DFT results

| formula | symmetry | case | functional | remark | result |
|---|---|---|---|---|---|
| InAlS3 | R-3 | Ga-on-Al substitution (GaAl), 1 out of 6 | HSE06@PBE | - | calculated occupied-unoccupied gap 1.970 eV |
| ZnSnN2 | R3m | neutral Zn vacancy (VZn), 28 atoms per supercell | PBE0 | doubtful: the moment doesn't fit the electron count, so bands are partly filled on this k-mesh | calculated occupied-unoccupied gap 0.000 eV; net μ_spin per cell 1.75 Bohr magnetons; maximum spin magnetic moment on a single atom 0.427 Bohr magnetons |
| trigonal Te | - | - | PBE+D3(BJ) | - | calculated occupied-unoccupied gap 0.070 eV |
| ordered In0.4Al0.6As0.8Sb0.2 | Cm | neutral Al-on-As antisite defect (AlAs) (site 3 of 4), 30 atoms per supercell | PBE+D4 | - | calculated occupied-unoccupied gap 0.000 eV |
| AlF3 | Cmcm | Si substituting for Al (site 1 of 2), 1 in 6 | PBE | doubtful | calculated occupied-unoccupied gap 0.192 eV |
| GeSb2Te4 | R3m | Au-on-Ge substitution (AuGe), 1 out of 4 | r2SCAN+rVV10 | - | calculated occupied-unoccupied gap 0.000 eV |
| Hg3SeTe2 | P3m1 | I-on-Se substitution (ISe), 1 out of 4 | LDA | - | calculated occupied-unoccupied gap 0.000 eV |
| Cs2LiInCl4 | P4mm | Te-on-Cl substitution (TeCl) (next to 1 Li), 1 out of 16 | r2SCAN0 | - | calculated occupied-unoccupied gap 2.292 eV; net μ_spin per cell 1 Bohr magnetons; maximum spin magnetic moment on a single atom 0.491 Bohr magnetons |
| TlCuZrN2 | P-4m2 | neutral Cu vacancy (VCu), 40 atoms per supercell | HSEsol | - | calculated occupied-unoccupied gap 0.000 eV |
| HfSn3S8 | P1 | - | PBE | - | calculated occupied-unoccupied gap 0.104 eV |
| In2AlAsSb2 | P3m1 | Sn-on-In substitution (SnIn) (next to 1 As and 3 Sb), 1 out of 8 | PBE | - | calculated occupied-unoccupied gap 0.000 eV |
| WMoSeTe3 | P3m1 | neutral Se-on-W antisite, 24-atom cell | PBE0 | doubtful: the run may have ended in a false, metastable or unconverged electronic or spin state | calculated occupied-unoccupied gap 0.000 eV; net μ_spin per cell 0.500 Bohr magnetons; maximum spin magnetic moment on a single atom 0.061 Bohr magnetons |
| In5Ga2N7 | R3m | Ge-on-In substitution (GeIn) (site 5 of 5), 20% Ge substitution | PW91 | - | calculated occupied-unoccupied gap 0.000 eV |
| KFeSe2 | C2/c | neutral Fe vacancy (VFe), 32 atoms per supercell | RPBE | - | calculated occupied-unoccupied gap 0.139 eV |
| In2AlP2Sb | I-4m2 | Pb-on-In substitution (PbIn), 1 out of 10 | HSE06+D3(BJ) | - | calculated occupied-unoccupied gap 0.138 eV; maximum spin magnetic moment on a single atom 0.077 Bohr magnetons |
| Mo3TlTe3 | P63/m | - | PBEsol | - | calculated occupied-unoccupied gap 0.000 eV |
| In4Al2P3Sb3 | Cm | Ge-on-Al substitution (GeAl) (next to 3 P and 1 Sb), 25% Ge substitution | PW91 | - | calculated occupied-unoccupied gap 0.000 eV |
| ordered CdS0.4Se0.2Te0.4 | Cm | neutral Se-on-Te antisite defect (SeTe) (site 1 of 2), 30 atoms per supercell | PBEsol | - | calculated occupied-unoccupied gap 0.000 eV |
| zinc-blende InAs | F-43m | - | HSE03 | - | calculated occupied-unoccupied gap 0.000 eV |
| InGaBP3 | P3m1 | - | PBEsol | - | calculated occupied-unoccupied gap 0.018 eV |
| ordered W0.5Mo0.5STe | P-6m2 | neutral Cu at an interstitial site (Cu_i), 24 atoms per supercell | LDA | - | calculated occupied-unoccupied gap 0.000 eV |
| Ga4TeSe3 | P3m1 | neutral Ga-on-Te antisite, 32-atom cell | LDA | - | calculated occupied-unoccupied gap 0.000 eV |
| ordered Ge0.75Si0.25 | P-4m2 | Al-on-Ge substitution (AlGe) (next to 4 Ge), 1 out of 24 | PBE | - | calculated occupied-unoccupied gap 0.000 eV |
| Ge3Si3N8 | R3 | C substituting for N (next to 3 Ge), 1 in 16 | HSE06@PBE | - | calculated occupied-unoccupied gap 2.358 eV; net μ_spin per cell 1 Bohr magnetons; maximum spin magnetic moment on a single atom 0.241 Bohr magnetons |
| CaMgZn4As4 | P2/m | Na-on-Ca substitution (NaCa), 1 out of 4 | PBEsol | - | calculated occupied-unoccupied gap 0.000 eV |
| Si7Ge | Cm | In substituting for Ge, 1 in 4 | r2SCAN | - | calculated occupied-unoccupied gap 0.000 eV |
| cubic BaZrO3 | Pm-3m | Fe-on-Zr substitution (FeZr), 25% Fe substitution | LAK | - | calculated occupied-unoccupied gap 0.000 eV |
| ordered HgS0.5Te0.5 | P-4m2 | at a (001) biaxial strain of -0.5% | PBE | - | calculated occupied-unoccupied gap 0.000 eV |
| SnSi2Ge3 | P1 | neutral Si-on-Ge antisite defect (SiGe) (site 1 of 6), 24 atoms per supercell | RPBE | - | calculated occupied-unoccupied gap 0.035 eV |
| Ti6ZnSn | P-6m2 | neutral Ti vacancy (VTi) (site 2 of 2), 24 atoms per supercell | revPBE | - | calculated occupied-unoccupied gap 0.000 eV |
| Ge2SbGaTe4Se | P3m1 | Sn-on-Sb substitution (SnSb), 1 out of 4 | r2SCAN | - | calculated occupied-unoccupied gap 0.000 eV |
| ordered InSe0.75S0.25 | P3m1 | Bi-on-Se substitution (BiSe) (site 2 of 3), 16.7% Bi substitution | r2SCAN+D3(BJ) | - | calculated occupied-unoccupied gap 0.000 eV |